| Compound | Space group | Case | Functional | Remark | DOS near EF (about ±0.2 eV) [states/eV per atom] | Average band velocity magnitude at EF [10⁵ m/s] | E_strain [meV/atom] | Uniaxial stress σ (positive in tension) [GPa] |
|---|---|---|---|---|---|---|---|---|
| CoFeMn2 | Pmm2 | [001] axis strained uniaxially by +1% | PBEsol | doubtful | 1.107 | 2.826 | 1.452 | 4.477 |